First-principles data

La2Pd3PtGa4 in No. 115 by r2SCAN meta-GGA -> resistivity times mean free path along worst axis 32.9 ×10⁻¹⁶ Ω m²
La2CoSi3 in No. 191 by r2SCAN meta-GGA -> resistivity times mean free path along worst axis 38.0 ×10⁻¹⁶ Ω m²
Ca5AuSn4 in No. 123 by r2SCAN meta-GGA -> resistivity times mean free path along worst axis 66.7 ×10⁻¹⁶ Ω m²
BaCa2YPt in No. 123 by r2SCAN meta-GGA -> resistivity times mean free path along worst axis 33.5 ×10⁻¹⁶ Ω m², spin polarisation of current 8 %
Sr2MgCu4Si3 in No. 115 by r2SCAN meta-GGA -> resistivity times mean free path along worst axis 18.1 ×10⁻¹⁶ Ω m²
Sc4PtCu3 in R-3m by r2SCAN meta-GGA -> resistivity times mean free path along worst axis 12.4 ×10⁻¹⁶ Ω m²
TiBiSb in No. 46 by r2SCAN meta-GGA -> resistivity times mean free path along worst axis 70.7 ×10⁻¹⁶ Ω m²
Au2SbTe2 in No. 164 by r2SCAN+rVV10 -> resistivity times mean free path along worst axis 13.4 ×10⁻¹⁶ Ω m²